{"formula": "BiCuW₂O₈", "sg": "P-1, No. 2", "xc": "r²SCAN", "electron effective mass mn* (density of states) [m_e]": 3.5, "effective density of states at the conduction band edge at 300 K [cm^-3]": 1.6e+20, "ΔE to next CB [eV]": 0.33, "effective hole mass [m_e]": 4.7, "density of states effective mass of holes [m_e]": 6.2, "300 K effective density of valence-band states NV [cm^-3]": 3.8e+20}
{"formula": "NiP₃O₉", "sg": "Pbcm, No. 57", "xc": "r2SCAN+U", "electron effective mass mn* (density of states) [m_e]": 30, "effective density of states at the conduction band edge at 300 K [cm^-3]": 4.2e+21, "E(next same-spin CB) − E(lowest CB) [eV]": 0.00, "effective hole mass [m_e]": 4.6, "density of states effective mass of holes [m_e]": 4.9, "300 K effective density of valence-band states NV [cm^-3]": 2.7e+20}
{"formula": "Tm(HCO2)3", "sg": "R3m", "xc": "r²SCAN", "electron effective mass mn* (density of states) [m_e]": 2.1, "effective density of states at the conduction band edge at 300 K [cm^-3]": 7.5e+19, "ΔE to next CB [eV]": 0.00, "effective hole mass [m_e]": 2.0, "density of states effective mass of holes [m_e]": 11, "300 K effective density of valence-band states NV [cm^-3]": 8.8e+20}
{"formula": "EuGd₂O₄", "sg": "Fd-3m, No. 227", "xc": "r²SCAN", "electron effective mass mn* (density of states) [m_e]": 1.1, "effective density of states at the conduction band edge at 300 K [cm^-3]": 3.1e+19, "E(next same-spin CB) − E(lowest CB) [eV]": 0.00, "effective hole mass [m_e]": 42, "density of states effective mass of holes [m_e]": 42, "300 K effective density of valence-band states NV [cm^-3]": 6.7e+21}
{"formula": "K₃NaTc₂O₈", "sg": "C2/m, No. 12", "xc": "r²SCAN", "electron effective mass mn* (density of states) [m_e]": 6.1, "effective density of states at the conduction band edge at 300 K [cm^-3]": 3.8e+20, "E(next same-spin CB) − E(lowest CB) [eV]": 0.03, "effective hole mass [m_e]": 5.4, "density of states effective mass of holes [m_e]": 4.4, "300 K effective density of valence-band states NV [cm^-3]": 2.3e+20}
{"formula": "Cs₅H₃At₂", "sg": "C2/m, No. 12", "xc": "r2SCAN+rVV10", "electron effective mass mn* (density of states) [m_e]": 0.78, "effective density of states at the conduction band edge at 300 K [cm^-3]": 1.7e+19, "ΔE to next CB [eV]": 0.28, "effective hole mass [m_e]": 5.6, "density of states effective mass of holes [m_e]": 6.0, "300 K effective density of valence-band states NV [cm^-3]": 3.7e+20}
{"formula": "IBrCl₂", "sg": "P-1, No. 2", "xc": "r2SCAN+rVV10", "electron effective mass mn* (density of states) [m_e]": 1.8, "effective density of states at the conduction band edge at 300 K [cm^-3]": 6.3e+19, "ΔE to next CB [eV]": 0.21, "effective hole mass [m_e]": 2.1, "density of states effective mass of holes [m_e]": 2.8, "300 K effective density of valence-band states NV [cm^-3]": 1.2e+20}
{"formula": "Sr₃NiPtO₆", "sg": "R-3c, No. 167", "xc": "r2SCAN+U", "electron effective mass mn* (density of states) [m_e]": 12, "effective density of states at the conduction band edge at 300 K [cm^-3]": 1.1e+21, "E(next same-spin CB) − E(lowest CB) [eV]": 0.00, "energy separation to the opposite-spin conduction band minimum [eV]": 0.21, "effective hole mass [m_e]": 2.3, "density of states effective mass of holes [m_e]": 3.1}
{"formula": "SmTbY₂N₄", "sg": "P2/m, No. 10", "xc": "r²SCAN", "electron effective mass mn* (density of states) [m_e]": 0.52, "effective density of states at the conduction band edge at 300 K [cm^-3]": 9.3e+18, "ΔE to next CB [eV]": 0.00, "effective hole mass [m_e]": 0.50, "density of states effective mass of holes [m_e]": 1.1, "300 K effective density of valence-band states NV [cm^-3]": 2.9e+19}
{"formula": "Ca7V3N9", "sg": "P21/m", "xc": "r²SCAN", "electron effective mass mn* (density of states) [m_e]": 1.5, "effective density of states at the conduction band edge at 300 K [cm^-3]": 4.4e+19, "ΔE to next CB [eV]": 0.27, "effective hole mass [m_e]": 3.1, "density of states effective mass of holes [m_e]": 5.3, "300 K effective density of valence-band states NV [cm^-3]": 3.1e+20}
{"formula": "C₁₅H₁₇AuBrN₅", "sg": "P-1, No. 2", "xc": "r2SCAN+rVV10", "electron effective mass mn* (density of states) [m_e]": 3.8, "effective density of states at the conduction band edge at 300 K [cm^-3]": 1.9e+20, "ΔE to next CB [eV]": 0.37, "effective hole mass [m_e]": 3.4, "density of states effective mass of holes [m_e]": 3.9, "300 K effective density of valence-band states NV [cm^-3]": 1.9e+20}
{"formula": "K₆SBr₂Cl₂", "sg": "C2/m, No. 12", "xc": "r2SCAN+rVV10", "electron effective mass mn* (density of states) [m_e]": 0.56, "effective density of states at the conduction band edge at 300 K [cm^-3]": 1.1e+19, "ΔE to next CB [eV]": 2.17, "density of states effective mass of holes [m_e]": 19, "300 K effective density of valence-band states NV [cm^-3]": 2.1e+21, "E(VB) − E(VB−1) [eV]": 0.01}
{"formula": "Na₃FeO₄", "sg": "P2/c, No. 13", "xc": "r2SCAN+U", "electron effective mass mn* (density of states) [m_e]": 9.3, "effective density of states at the conduction band edge at 300 K [cm^-3]": 7.2e+20, "E(next same-spin CB) − E(lowest CB) [eV]": 0.00, "effective hole mass [m_e]": 16, "density of states effective mass of holes [m_e]": 15, "300 K effective density of valence-band states NV [cm^-3]": 1.5e+21}
{"formula": "Rb₂B₂P₂S₉", "sg": "Pmn2₁, No. 31", "xc": "r2SCAN+rVV10", "electron effective mass mn* (density of states) [m_e]": 1.3, "effective density of states at the conduction band edge at 300 K [cm^-3]": 3.8e+19, "ΔE to next CB [eV]": 0.12, "effective hole mass [m_e]": 1.1, "density of states effective mass of holes [m_e]": 5.6, "300 K effective density of valence-band states NV [cm^-3]": 3.4e+20}
{"formula": "Cs2MgSnS4", "sg": "I-4", "xc": "r2SCAN+rVV10", "electron effective mass mn* (density of states) [m_e]": 0.53, "effective density of states at the conduction band edge at 300 K [cm^-3]": 9.6e+18, "ΔE to next CB [eV]": 1.21, "effective hole mass [m_e]": 3.0, "density of states effective mass of holes [m_e]": 5.2, "300 K effective density of valence-band states NV [cm^-3]": 3e+20}
{"formula": "C₁₃H₁₁NO₃S", "sg": "P-1, No. 2", "xc": "r2SCAN+rVV10", "electron effective mass mn* (density of states) [m_e]": 14, "effective density of states at the conduction band edge at 300 K [cm^-3]": 1.4e+21, "ΔE to next CB [eV]": 0.06, "effective hole mass [m_e]": 6.5, "density of states effective mass of holes [m_e]": 6.1, "300 K effective density of valence-band states NV [cm^-3]": 3.8e+20}